Computed values

| Formula | Symmetry | Case | Method | Remark | Result |
|---|---|---|---|---|---|
| LiCa2CeSe2S2 | Pmmn | - | a learned potential, on a structure that the potential relaxed and DFT didn't | - | V$_{MLIP}$ (MLIP-relaxed geometry, not DFT-relaxed) 24.29 Å³/atom; formation energy from a machine-learning potential on its own relaxed structure without DFT relaxation -2.186 eV per atom; MLIP energy above competing phases (MLIP-relaxed structure, no DFT relaxation) 44 meV/atom |
| KLa$_{2}$AuO$_{4}$ | P$\bar{3}$m1, trigonal | point defect H$_{\mathrm{i}}$ | r²SCAN, against HSE06's band edges | - | E$_{C}$ − E$_{D}$ 1.14 eV; acceptor transition level relative to the valence band maximum 2.90 eV; deepest defect level measured from the nearest band edge 1.14 eV; defect formation energy of the +1 hydrogen interstitial at the valence band edge with respect to gaseous H$_{2}$ -1.32 eV |
| Rh$_{2}$TiIn | P4/mmm, tetragonal | - | DFT-r2SCAN | - | bulk modulus K 191 GPa |
| Na16Hg3Te8 | R-3m | - | DFT-r2SCAN | - | computed E$_{g}$ (direct) 1.51 eV |
| Hf$_{3}$Os$_{2}$Ag$_{2}$ | I4/mmm, tetragonal | - | DFT-PBEsol | - | volumetric mass density 15.62 g cm⁻³; energy relative to competing phases 39 meV/atom; electronic DOS g(E$_{F}$) 0.32 per eV per atom |
| Nb$_{5}$VC$_{3}$ | P31m, trigonal | - | DFT-r2SCAN | - | volumetric mass density 7.48 g cm⁻³; cohesive energy E$_{c}$ 7.17 eV per atom; electronic DOS g(E$_{F}$) 0.303 per eV per atom |
| BaTa$_{2}$Se$_{4}$ | Pbcm, orthorhombic | - | DFT-r2SCAN | - | volume per atom 25.1 Å³/atom |
| BaPbSe2 | C2/c | - | DFT-r2SCAN | - | bulk modulus K 29 GPa |
| SrY$_{2}$Zr$_{6}$N$_{9}$ | P$\bar{3}$m1, trigonal | - | DFT-r2SCAN | - | volume per atom 13.1 Å³/atom |
| Sc2Zr3C5 | R-3m | - | DFT-r2SCAN | - | bulk modulus K 197 GPa |
| BaCaCdGa$_{2}$GeO$_{8}$ | Pc, monoclinic | - | DFT-r2SCAN | - | volumetric mass density 5.13 g cm⁻³; energy relative to competing phases 39 meV/atom; cohesive energy E$_{c}$ 4.93 eV per atom |
| Ca$_{3}$Co$_{4}$Si$_{4}$ | I$\bar{4}$3m, cubic | - | DFT-r2SCAN | - | bulk modulus K 113 GPa |
| CsBe$_{2}$ScAl$_{6}$V$_{2}$O$_{18}$ | R$\bar{3}$m, rhombohedral | - | DFT-r2SCAN | - | volumetric mass density 3.53 g cm⁻³; energy relative to competing phases 43 meV/atom; cohesive energy E$_{c}$ 6.22 eV per atom |
| Cu$_{3}$OCl$_{2}$(010) surface | Imm2, orthorhombic | slab: large | RPBE | relaxed again to a volume 12% larger than its try's | O adsorption energy (RPBE) 2.38 eV; RPBE adsorption energy of OOH 4.36 eV; relative adsorption energy E$_{ad}$(O) − E$_{ad}$(OOH) at the RPBE level -1.97 eV |
| Th$_{5}$N$_{4}$H$_{8}$ | P$\bar{1}$, triclinic | - | DFT-HSE06 | - | computed E$_{g}$ (direct) 2.31 eV; computed E$_{g}$ (with SOC) 2.14 eV |
| (COS)(CO2)7 | P21 | (011) surface | r²SCAN+rVV10 | - | surface energy 0.12 J m⁻² |
| ordered Ge$_{0.875}$Si$_{0.125}$O$_{2}$ | Pmmm, orthorhombic | - | DFT-r2SCAN | - | volume per atom 9.1 Å³/atom |
| LaPtAuSn$_{2}$(10$\bar{1}$) surface | P2$_{1}$/m, monoclinic | - | DFT-r2SCAN | perhaps lowered by a distortion | surface energy 0.96 J m⁻² |
| K$_{5}$Pb$_{3}$CuI$_{12}$ | P1, triclinic | - | HSEsol | - | enthalpy of formation -1.08 eV per atom |
| stillwellite-type BaBPO$_{5}$ | - | - | DD-RSH-CAM with spin-orbit coupling | - | computed minimum direct energy gap less the fundamental gap with the dielectric-dependent range-separated hybrid DD-RSH-CAM 0.00 eV |
| Ta$_{19}$C$_{20}$ | I4/m, tetragonal | - | DFT-r2SCAN | - | volume per atom 11.3 Å³/atom |
| LiZrNiIn | F-43m | - | DFT-HSE06 | - | computed E$_{g}$ (direct) 1.37 eV; computed E$_{g}$ (with SOC) 0.82 eV |
| PtTe3 | P-3m1 | - | r²SCAN+rVV10 | - | G-modulus 26 GPa; elastic modulus (E) 67 GPa |
| ordered RhIn$_{0.5}$Al$_{0.5}$ | P4/mmm, tetragonal | - | DFT-r2SCAN | - | G-modulus 83 GPa; elastic modulus (E) 218 GPa |
| Sc6Al2N | Fm-3m | - | DFT-r2SCAN | - | bulk modulus K 83 GPa |
| Mo$_{3}$PtN(310) surface | Pm$\bar{3}$m, cubic | - | DFT-r2SCAN | - | work function φ 4.15 eV |
| Zn$_{5}$S$_{3}$F$_{4}$ | P$\bar{4}$m2, tetragonal | - | r²SCAN+rVV10 | - | energy relative to competing phases 47 meV/atom |
| Ba$_{3}$NF$_{3}$(0001) surface | R$\bar{3}$, rhombohedral | - | r²SCAN+rVV10 | - | ionization potential (IP) 2.45 eV |
| Ba$_{2}$Ir$_{5}$Ga$_{2}$(10$\bar{1}$1) surface | R$\bar{3}$m, rhombohedral | - | DFT-r2SCAN | - | work function φ 2.72 eV |
| Na$_{3}$Y$_{4}$CuSe$_{2}$S$_{6}$ | Cm, monoclinic | - | DFT-r2SCAN | - | total magnetic moment per atom 0.00 Bohr magnetons per atom |
| AlSi$_{2}$S | R$\bar{3}$m, rhombohedral | - | DFT-HSE06 | - | computed band gap E$_{g}$ 1.14 eV |
| Co4Ni16OsPt19 | I4/m | (121) surface | RPBE | - | ΔE$_{ads}$ of undissociated N$_{2}$ at the RPBE level -0.52 eV |